α-cristobalite SiO₂(101) at a single-silanol coverage of 4.9 groups/nm², etch step (*O)3Si(NH2) + HF(g) + H2O(g) → (*O)3SiF + H2O(g) + NH3(g) (HF replacing NH2, with H2O as the proton's relay), simulation cell of 1.63 nm² by HSE06-D3(BJ)//r2SCAN+rVV10 (remark: not checked against measurements) → E_coads (both molecules before reaction, negative when bound) -1.31 eV, reaction energy ΔEr (free reactants → free products) -0.54 eV, reaction energy from separated reactants to separated products at the most favorable site found -0.64 eV, reaction energy from separated reactants to adsorbed products -1.79 eV, energy to remove the two co-adsorbed product molecules to the gas phase 1.24 eV